We ran HSE on Mn2CoSn (space group F-43m) (biaxial ε∥ = -1%, (111) plane) (remark: doubtful: the run may have ended in a false, metastable or unconverged electronic or spin state) and found that its spin polarization around the Fermi energy is 0.20 % and its largest atomic spin magnetic moment is 4.010 Bohr magnetons.

When Y3Co2Ga (space group P4/mmm) is calculated with GGA-PBEsol (remark: doubtful), the spin polarization around the Fermi energy is 12.42 %.

When PtNiSi (space group F-43m) (constrained to the PtPdSi lattice) is calculated with LAK, the spin polarization around the Fermi energy is 26.82 %.